crystal	system	theory	remark	quadrupole coupling C_Q of ¹⁷O [MHz]	field-gradient asymmetry η
amorphous phase of InGaZnO<sub>4</sub> (270 K/ps quench)	O atom (bonded to 2 In and 1 Zn; 3.43 Å from the defect) at interstitial H (charge -1; as a hydroxyl; nearest metals In at 2.6 Å, In at 2.7 Å, Ga at 2.8 Å, In at 2.8 Å and In at 3.0 Å)	DFT-r2SCAN	such values missed their lab check; a learned potential made the glass; metals trap two of the electrons, and in HSE06 such forms are almost never as stable as charge +1; includes a lasting rearrangement of the glass	4.87	0.33